At the r2SCAN level, the (010) surface of V2Ti2C3 (space group Cmmm) shows a γ_surf of 2.35 J m-2.